{"compound": "AlCl3 on GaN(0001) with 0.75 F per top Ga atom", "system": "molecular adsorption, coverage 0.95 nm⁻²", "method": "ωB97M-V//r²SCAN+rVV10", "remark": "not checked against measurements; partly dissociated, with a bond stretched by over 18%; the slab has an unscreened polarization field; counts from the monomer, though the vapour can be largely dimers; at best metastable, as a reacted form is lower in r2SCAN+rVV10; a bond of the surface opens", "adsorption energy (negative if bound) [eV]": -3.68}
{"compound": "H2Se on 1 ML H-capped Si(111) (one H atop each top Si)", "system": "molecular adsorption, coverage 0.87 nm⁻²", "method": "r²SCAN+rVV10", "remark": "not checked against measurements", "adsorption energy (negative if bound) [eV]": -0.12}
{"compound": "MoOF adsorbed on the Mo (321) facet", "method": "RPBE//rev-vdW-DF2", "remark": "the same calculation in rev-vdW-DF2 missed its lab check", "adsorption energy (negative if bound) [eV]": -5.09, "formation energy (against Mo(s), HF(g), H2O(g) and H2(g)) [eV]": -2.25}
{"compound": "atomic F adsorbed on α-cristobalite SiO2(101) with 4.9 F per nm²", "system": "adsorbate surface density 0.61 × 10¹⁸ m⁻²", "method": "rev-vdW-DF2//r²SCAN+rVV10", "remark": "not checked against measurements; a bond of the surface opens", "adsorption energy (negative if bound) [eV]": -1.13, "adsorption energy (against half a free F2 molecule) [eV]": 0.05}
{"compound": "HCN adsorbed on Ir(111) with a precoverage of 5.8 CH nm⁻²", "system": "in-plane cell area 1.03 nm²", "method": "RPBE//rev-vdW-DF2", "remark": "the same calculation in rev-vdW-DF2 missed its lab check on clean surfaces", "adsorption energy (negative if bound) [eV]": -0.22, "change in adsorption energy from the clean surface (positive if weaker) [eV]": 0.45}
{"compound": "N2O adsorbed on hydroxylated hexagonal La2O3(0001), with 10.0 OH per nm²", "system": "coverage 0.83 per nm², intact", "method": "r²SCAN+rVV10", "remark": "not checked against measurements; one of several forms of this termination; the surface is metastable, as it has a lower form", "adsorption energy (negative if bound) [eV]": -0.34}
{"compound": "HNMe2 adsorbed on β-Si3N4(0001) with 6.0 NH2 and 6.0 NH per nm²", "system": "molecular adsorption, coverage 0.67 nm⁻²", "method": "r²SCAN+rVV10", "remark": "not checked against measurements", "adsorption energy (negative if bound) [eV]": -0.41}
{"compound": "dmbd adsorbed on Ru(0001)", "system": "dmbd: 2,3-dimethylbutadiene", "method": "RPBE//rev-vdW-DF2", "remark": "the same calculation in rev-vdW-DF2 missed its lab check", "adsorption energy (negative if bound) [eV]": -0.68, "formation energy (against CH4(g) and H2(g)) [eV]": 5.83}
{"compound": "O2 adsorbed on the W (110) facet", "method": "rev-vdW-DF2", "remark": "this method missed its lab check; some starts fell apart, so it may be short-lived", "adsorption energy (negative if bound) [eV]": -1.62, "formation energy (against H2O(g) and H2(g)) [eV]": 3.23}
{"compound": "Al(OEt)3 adsorbed on hydroxylated α-Al2O3(0001), with 15.3 bridging OH per nm²", "system": "molecular adsorption, coverage 0.73 nm⁻²", "method": "ωB97M-V//r²SCAN+rVV10", "remark": "not checked against measurements; counts from the monomer, though the vapour can be largely dimers", "adsorption energy (negative if bound) [eV]": -2.92}
{"compound": "H2O adsorbed on bare RuAl(110)", "system": "coverage 1.00 per nm², intact", "method": "vdW-DF2", "remark": "the same calculation in r2SCAN+rVV10 missed its lab check", "adsorption energy (negative if bound) [eV]": -0.38}
{"compound": "BCl3 adsorbed on Ni(111)", "method": "RPBE//rev-vdW-DF2", "remark": "the same calculation in rev-vdW-DF2 missed its lab check", "adsorption energy (negative if bound) [eV]": 0.16, "formation energy (against HCl(g), BH3(g) and H2(g)) [eV]": -1.97}
{"compound": "CF2 adsorbed on the clean In0.5Ga0.5As(110) surface", "system": "molecular adsorption, coverage 0.69 nm⁻²", "method": "r²SCAN+rVV10", "remark": "this method missed its lab check; the alloy is an ordered stand-in; a bond of the surface opens", "adsorption energy (negative if bound) [eV]": -1.50}
{"compound": "ZnMe2 adsorbed on hydroxylated anatase TiO2(001), with 4.7 terminal OH per nm²", "system": "molecular adsorption, coverage 0.78 nm⁻²", "method": "ωB97M-V//r²SCAN+rVV10", "remark": "not checked against measurements; the real surface's reconstruction is left out", "adsorption energy (negative if bound) [eV]": -0.56}
{"compound": "SiH3(NMe2) adsorbed on hydroxylated rutile SnO2(110), with 4.7 terminal OH and 4.7 bridging OH per nm²", "system": "molecular adsorption, coverage 0.78 nm⁻²", "method": "rev-vdW-DF2//r²SCAN+rVV10", "remark": "not checked against measurements; depends on the slab's thickness", "adsorption energy (negative if bound) [eV]": -0.55}
{"compound": "SO2 adsorbate on a fluorinated m-HfO2(-111) slab, 18.3 F atoms/nm²", "system": "molecular adsorption, coverage 0.76 nm⁻²", "method": "RPBE-D3//r²SCAN+rVV10", "remark": "not checked against measurements; the surface is metastable, as it has a lower form; a bond of the surface opens", "adsorption energy (negative if bound) [eV]": -0.25}